Computed values

Within MACE-MPA-0 (machine-learned potential), a (1 1 0)-oriented LaYRuPd surface (F-43m, cubic) (thickness t = 4.9 Å) is found to have a surface energy of 0.72 J m-2.
Within vdW-DF-C09, As2Te2S (C2/m, monoclinic) (remark: doubtful: it includes the strain energy of another functional's geometry) is found to have a mixing enthalpy with respect to C2/m As2Te3 and C2/m As2S3 of 35.52 meV atom⁻¹.